At the r²SCAN+rVV10 level, a free-standing (111) slab of polar orthorhombic (Pca21) Hf0.5Zr0.5O2 with 5 cation layers (peroxo species formed by adding 4 O to each surface of a 45 Å² cell, c-axis polarization, Hf and Zr occupying alternate cation planes) (remark: not checked against measurements) shows a mean bond length of peroxide O bound to 3 cations (at the polarization's negative face) of 2.16 Å and a mean Bader charge of peroxide O bound to 3 cations (at the polarization's negative face) of -0.76 e.
At the r²SCAN+rVV10 level, a free-standing (011) slab of polar orthorhombic (Pca21) HfO2 with 8 cation layers (polar direction c, surface excess of 3 O per 37 Å² on each side, as peroxo species) (remark: not checked against measurements) shows a mean bond length of peroxide O bound to 3 cations (at the polarization's positive face) of 2.23 Å and a mean Bader charge of peroxide O bound to 3 cations (at the polarization's positive face) of -0.78 e.